Simulation summary

Crystal	System	Theory	Remark	Ni-O internuclear distance [Å]	Centre-to-ligand Ni–N distance [Å]	θ_N-Ni-N [deg]	Smallest N–Ni–O bond angle [deg]	max. bond angle N-Ni-O [deg]
gaseous Ni(OH)(iPr-amd)⁺	quartet, cation of: (N,N'-diisopropylacetamidinato)(hydroxo)nickel	ωB97X-D3(BJ)	a ground state's spin is unsure	1.713	2.009	65	143	145